DFT results

hydroxylated m-ZrO<sub>2</sub>(-111) at a bridging OH coverage of 4.5 nm⁻², surface Zr atom (bonded to 6 O, and to O of the adsorbate; 1.6 Å below the adsorbate-free surface's top heavy atom; one of 2 alike) beside intact adsorbed acetylacetone (enol), areal coverage of 0.75 per square nanometer by r2SCAN ΔSCF on r2SCAN+rVV10 geometries (remark: its lab check passed, but had no case like this; at best metastable, as a reacted form is lower; a bond of the surface opens; less sure for a transition metal in a compound) => ΔE<sub>B</sub>(Zr 3d5/2) relative to the substrate line -0.24 eV, initial-state term of ΔE<sub>B</sub>(Zr 3d5/2) relative to the substrate line -0.33 eV, Zr 3d5/2 core-level shift from the substrate line (final-state part only) 0.09 eV